formula & system & functional & remark & result \\
\hline
AlF3 (amorphous) & ligand transfer F* + Hacac → acac* + HF, which hands acac to a top Al atom (originally bonded to 5 F), A = 1.39 nm² per surface cell & r²SCAN+rVV10 & not checked against measurements; one site of one small amorphous model & E_ads of the reactant prior to reaction (more negative = stronger binding) -2.22 eV; final-state energy before desorption, relative to the separated reactants -1.09 eV; reaction energy from the separated reactants to the separated products, in the surface's lowest form found -0.47 eV \\
polar orthorhombic (Pca21) HfO2 with Y on 6.25% of the cation sites and compensating vacancies on 1.56% of the O sites & (001) film at -2% biaxial strain, one quasi-random Hf30Y2O63 cell, uniform polarization reversal through the tetragonal structure & PBEsol & the same calculation in r2SCAN+rVV10 missed its lab check; real films switch at far lower fields & ideal coercive field from the steepest point of the switching energy profile, forward 15.1 MV/cm; backward intrinsic coercive field (maximum-slope estimate from the switching path) 10.2 MV/cm \\
Pd at the Σ17 (410)[001] symmetric tilt grain boundary in fcc Cu & substituting on the most compressed Cu site, one solute atom per 0.79 nm² & r2SCAN & this method missed its lab check & segregation energy ΔE_seg from a bulk Cu substitutional site (negative if bound) 0.37 eV \\
Si(110), with one H on each top Si atom & etch step Cl2(g) → Cl (on a further Si) + Cl (on the site's own Si and its neighbour Si), with the surface's Si-Si and Si-Si parted (the first reaction of Cl2 near the Si-Si back bond of (*Si)(*SiH)2SiCl), 1.25 nm² cell & HSE06-D3(BJ)//r²SCAN+rVV10 & not checked against measurements & E_ads = E(surface + reactant) − E(surface) − E(reactant) -0.21 eV; energy of reaction (infinitely separated reactants to product) -0.59 eV \\